Calculated properties

According to HSE06-D3(BJ)//r2SCAN+rVV10, the etch step (*O)SiF3 + HF(g) + NH3(g) → *OH + NH3(g) + SiF4(g) (HF breaking the last Si-O back bond, with NH3 as the proton's relay; once the site has reacted with 2 HF) on low-cristobalite SiO2(101) surface with 4.9 F per 100 Å² (simulation box with 1.63 nm² in-plane area) (remark: r2SCAN+rVV10 missed its lab check on barriers; a barrierless path may exist; a higher saddle may lie on the way; the saddle covers only a later part of the step) has an activation energy relative to the start of the reaction path of 0.46 eV, a ΔE_TS vs. isolated reactants of -1.15 eV and an effective activation energy E_a,eff (largest rise from any state to any subsequent state, desorption included) of 1.45 eV.